Calculated properties

aqueous-phase scission of the niobium–oxygen bond in NbO(OH)₂-ONbO(OH)₂ (a molecular model for Nb₂O₅) by H₂O₂ (whose oxygen–oxygen bond stays intact), with 3 extra explicit water molecules and 1 M etchant, route where the new group first attaches to the metal by ωB97M-V/C-PCM//B3LYP-D4 (remark: this method missed its lab check; the change with temperature is unreliable; another path, with a much lower barrier, may be taken instead; rough, as its top isn't a saddle; the metal has fewer neighbors than in many solids, so may react far more easily than its film; the metal may hold too few waters; ωB97M-V's barriers on metals are below measured ones; forms with a further bridge, which can be much lower, were left out) → log10 of the reaction rate per bond in 1/s from the Eyring equation at 80 °C with 1 M etchant 6.2
ClO⁻-mediated Ge–Ge bond oxidation of the Ge model cluster Ge(OH)₃–GeH₃ in water, one-step oxidation, [etchant] = 1 M, 3 extra explicit H2O by LC-ωPBE-D3(BJ)/SMD//B3LYP-D4 (remark: this method missed its lab check; the change with temperature is unreliable; only the oxidant's O transfer was searched, and its Cl transfer may be much faster; ωB97M-V's barriers for Ge and SiGe are far above those from measured etch rates) → log10 of the reaction rate per bond in 1/s from the Eyring equation at 80 °C with 1 M etchant -4.8
aqueous etching reaction in which HF acts with HCl to split the Si–N bond of Si(NHSiH₃)(NH₂)₂-NHSiH₃ (a model cluster for Si3N4), reactants plus 3 explicit H2O, preformed etchant complex conc. 1 M, associative mechanism by ωB97M-V/C-PCM//B3LYP-D4 (remark: this method missed its lab check; the change with temperature is unreliable; probably overstates the barrier, as another protonated group would leave first; ωB97M-V's Si-N barriers are far below those from measured etch rates) → log10 of the per-bond transition state theory rate in s⁻¹ at 80 °C with 1 M preformed etchant complex 4.6
the aqueous cleavage of the Zr-O bond of Zr(OH)3-OZr(OH)3 (a cluster model of ZrO2) by water, 6 further explicit waters, in pure water, hydrolysis by PBE0-D3(BJ)/SMD//B3LYP-D4 (remark: this method missed its lab check; the change with temperature is unreliable; the metal has fewer neighbors than in many solids, so may react far more easily than its film; the metal may hold too few waters; ωB97M-V's barriers on metals are below measured ones; forms with a further bridge, which can be much lower, were left out) → log10 k (Eyring, per bond, k in s⁻¹, 80 °C, pure water) 7.3, log10 k (Eyring, per bond, k in s⁻¹, 160 °C, pure water) 8.2
aqueous oxidation of the Si-Si bond of SiH₂F-SiH₃ (a silicon cluster model) by H₂O₂ with F⁻, 3 additional explicit water molecules, 1 M preassociated etchant, stepwise oxidation by ωB97M-V/C-PCM//B3LYP-D4 (remark: this method missed its lab check; the change with temperature is unreliable) → log10 of the per-bond transition state theory rate in s⁻¹ at 80 °C with 1 M preformed etchant complex 5.2
NH₃-assisted hydrolysis of the Si–N bond in the silicon nitride cluster model Si(NH₂)F₂-N(SiH₃)₂ in aqueous solution, 3 additional explicit water molecules, 1 M etchant, associative mechanism by LC-ωPBE-D3(BJ)/SMD//B3LYP-D4 (remark: this method missed its lab check; the change with temperature is unreliable; ωB97M-V's Si-N barriers are far below those from measured etch rates) → log10 of the reaction rate per bond in 1/s from the Eyring equation at 80 °C with 1 M etchant 6.1
the aqueous cleavage of the Si-H bond of Si(SiH3)2(OH)-H (a cluster model of silicon) by water (helped by H3PO4), 3 further explicit waters, etchant at 1 mol/L, associative path by PBE0-D3(BJ)/SMD//B3LYP-D4 (remark: this method missed its lab check; the change with temperature is unreliable) → log10 of the reaction rate per bond in 1/s from the Eyring equation at 80 °C with 1 M etchant -3.3, log10 of the reaction rate per bond in 1/s from the Eyring equation at 160 °C with 1 M etchant -2.3
aqueous-phase scission of the germanium–oxygen bond in Ge(OGeH₃)(OH)₂-OGeH₃ (a molecular model for GeO₂) by H₂O₂ (whose oxygen–oxygen bond stays intact), 3 additional explicit water molecules, 1 M etchant, associative mechanism by ωB97M-V/C-PCM//B3LYP-D4 (remark: this method missed its lab check; the change with temperature is unreliable) → log10 of the reaction rate per bond in 1/s from the Eyring equation at 80 °C with 1 M etchant 2.5
the aqueous cleavage of the Si-H bond of SiH(GeH3)2-H (a cluster model of SiGe) by HF with H3O⁺, 3 further explicit waters, etchant at 1 mol/L, its parts already together, direct path with no adduct by LC-ωPBE-D3(BJ)/SMD//B3LYP-D4 (remark: this method missed its lab check; the change with temperature is unreliable) → log10 of the per-bond transition state theory rate in s⁻¹ at 80 °C with 1 M preformed etchant complex -3.8
OH⁻/N(CH₃)₄⁺ etching of the Ge-H bond of the GeH₂(SiH₃)-H cluster (model for SiGe) in water, 1 M pre-complexed etchant, +3 explicit H2O, direct reaction, no adduct formed by LC-ωPBE-D3(BJ)/SMD//B3LYP-D4 (remark: this method missed its lab check; the change with temperature is unreliable; rough, as its top isn't a saddle; ωB97M-V's barriers for Ge and SiGe are far above those from measured etch rates) → log10 of the per-bond transition state theory rate in s⁻¹ at 80 °C with 1 M preformed etchant complex -6.0
reaction in water in which H₂SO₅ oxidizes the Si–H bond of Si(SiH₃)₂(OH)–H (a molecular model of silicon), 3 additional explicit water molecules, 1 M preassociated etchant, stepwise oxidation by ωB97M-V/C-PCM//B3LYP-D4 (remark: this method missed its lab check; the change with temperature is unreliable) → log10 of the per-bond transition state theory rate in s⁻¹ at 80 °C with 1 M preformed etchant complex -6.3, log10 of the per-bond transition state theory rate in s⁻¹ at 130 °C with 1 M preformed etchant complex -5.0
aqueous-phase oxidation of the Ge-Ge bond of GeH(GeH₃)(SiH₃)-GeH₃ (SiGe cluster model) by PAA, one-step oxidation, [etchant] = 1 M, 3 extra explicit H2O by LC-ωPBE-D3(BJ)/SMD//B3LYP-D4 (remark: this method missed its lab check; B3LYP-D4 and ωB97M-V disagree, so the saddle may be misplaced; ωB97M-V's barriers for Ge and SiGe are far above those from measured etch rates) → log10 of the reaction rate per bond in 1/s from the Eyring equation at 25 °C with 1 M etchant -18.1